DFT (r2SCAN) predicts that a Zn atom (bonded to 4 O; 2.66 Å from the defect) at interstitial H (charge -1; as a hydroxyl; nearest metals Zn at 2.5 Å, Zn at 2.6 Å, Zn at 2.7 Å, In at 2.9 Å and Zn at 3.2 Å) in amorphous In-Zn oxide (In:Zn = 1:1) (remark: such values missed their lab check; a learned potential made the glass; it may ionize in a larger cell; metals trap two of the electrons, and in HSE06 such forms are almost never as stable as charge +1; the sign means little, as η is near 1) has a C_Q(⁶⁷Zn) of 14.6 MHz and a quadrupolar asymmetry parameter η_Q of 0.95.
LAK on r2SCAN geometries gives a Ga atom (bonded to 4 O; 3.69 Å from the defect) at an O vacancy (charge 0; the missing O was bonded to 3 Ga; nearest metals Ga at 1.5 Å, Ga at 1.6 Å, Ga at 2.3 Å, In at 3.5 Å and Ga at 3.7 Å) in amorphous ternary oxide containing indium and gallium in a mole ratio of 1 to 5 (remark: such values missed their lab check; a learned potential made the glass) a ⁷¹Ga C_Q of -16.3 MHz.
harmonic transition-state theory on rev-vdW-DF2 gives the reaction SiH3N(CH3)2* → N(CH3)2* + SiH3* on Co/Si-terminated CoSi(100) precovered with 3.4 N(CH3)2 per nm² (1.17 nm² cell) (remark: this method missed its lab check on clean surfaces' barriers; the layer rearranges into a higher form than its reference, and a lower one may exist; it may split as it lands; the barrier may be too high, as the path starts above the reactants' lowest state; may be too fast, as any rise to the separated fragments isn't counted) a decadic logarithm of the forward rate coefficient in s⁻¹ at 200 °C of -2.6, a decadic logarithm of the forward rate coefficient in s⁻¹ at 300 °C of 0.0 and a decadic logarithm of the forward rate coefficient in s⁻¹ at 400 °C of 1.9.
ωB97M-V/SMD//B3LYP-D4 gives the second intermediate in the aqueous cleavage of the Si-C bond of Si(OH)2F-CH2SiH3 (a cluster model of SiC or SiCO) by two HF (3 further explicit waters, etchant at 1 mol/L, its parts already together, associative path; at this point: adduct) a Si-C Wiberg bond order (bond to the leaving group) of 0.71, an IAO partial charge of the central Si of 1.87 e and a leaving C atom charge (IAO) of -1.11 e.
r2SCAN+rVV10 predicts that a short-circuited Ru(0001)/HfO2(111)/Ru(0001) capacitor with a polar Pca2_1 film (6 cation planes thick, hcp Ru strained to fit the film, abrupt single-domain model, polarization counted from cubic fluorite, with 1 O added for each outermost cation at its top interface, polarized away from the top interface) (remark: not checked against measurements; includes any change in the interface's reconstruction) has an oxidation energy of the stoichiometric interface (relative to O2 at 0 K, uncorrected) of -2.33 eV per O added.
DFT (r2SCAN) gives BP [F-43m] (in shear on (111) along [1-10], other stresses relaxed) a strain normal to the shear plane at 21% shear strain of 1.1 %, a strain normal to the shear plane at 24.5% shear strain of 1.4 %, a strain normal to the shear plane at 28% shear strain of 1.4 %, a strain normal to the shear plane at 31.5% shear strain of 1.6 %, a strain normal to the shear plane at 35% shear strain of 1.8 % and a strain normal to the shear plane at 38.5% shear strain of 3.2 %.
r2SCAN-D4/SMD//B3LYP-D4 predicts that Si–O bond cleavage in the low-k organosilicate cluster model Si(OSiH3)(CH3)2–OSiH3 by F⁻ with NH4⁺ in aqueous solution (3 further explicit waters, etchant at 1 mol/L, its parts already together, associative path) (remark: this method missed its lab check) has a free energy of the pre-reaction complex with respect to the isolated reactants at 25 °C of 34.5 kJ/mol, a ΔG_TS1 relative to the sum of the isolated reactants (Si–F bond making, T = 25 °C) of 63.8 kJ/mol, a ΔG(separated reactants → intermediate adduct) at 25 °C of 61.0 kJ/mol, a ΔG(isolated reactants → transition state 2) for cleavage of the Si–O bond at 25 °C of 75.9 kJ/mol and a G_rel of the product complex (25 °C, reference: infinitely separated reactants) of 46.1 kJ/mol.
r2SCAN+rVV10 gives an Au(Mo) center in 2H-MoSe2 (remark: this charge state isn't settled) a nearest-neighbour Au–Se distance, charge state -2 of 2.46 Å and an Au off-site displacement, q = -2 of 0.61 Å.
ωB97M-V/C-PCM//B3LYP-D4 gives the reaction in which HF2⁻, accompanied by NH4⁺, splits the Si–N bond of the silicon nitride model fragment SiF3-NHSiH3 in an aqueous medium (3 further explicit waters, etchant at 1 mol/L, its parts already together, an alternative to the lowest path found, associative path) (remark: this method missed its lab check; rough, as a constrained structure stands in for a saddle; the vibrations don't confirm a saddle; ωB97M-V's Si-N barriers are far below those from measured etch rates) a ΔG‡(25 °C, largest rise from reactants or any earlier minimum) of 34.4 kJ/mol.
rev-vdW-DF2 predicts that the boron atom adsorbed on the Ni/Si termination of NiSi(010) (axes b < a < c, 1.7 B atoms/nm², most stable site) has a largest atomic displacement in the host lattice of 0.26 Å and a host-lattice strain energy of 0.22 eV.
r2SCAN + T-matrix and Boltzmann transport gives interstitial Fe in zinc-blende ZnSe [F-43m] (charge +1, 3 unpaired electrons, no free-carrier scattering) (remark: this method missed its lab check on dopants that give free carriers; the defect's scattering is probably a little low; leaves out scattering by the defect's spin or reorientation) a defect density required to reduce the lattice thermal conductivity by 10% at 300 K of 2.4e+19 per cm³ and a defect density required to reduce the lattice thermal conductivity by 50% at 300 K of 4e+20 per cm³.
PBEsol ΔSCF on r2SCAN+rVV10 geometries predicts that a surface Pt atom (bonded to H and 9 Pt; level with the adsorbate-free surface's top heavy atom; one of 3 alike) beside the adsorbed product of the step GeH4 → GeH3* + H* on Pt(111) (clean surface) (coverage 0.94 per nm²) (remark: its lab check passed, but had no case like this; the program warned about the relaxation's electronic state; the product may have lower forms) has a Pt 4f7/2 core-level binding energy relative to E_F (calibrated against one experimental peak) of 70.83 eV and a Pt 4f7/2 CLS relative to the substrate component of -0.23 eV.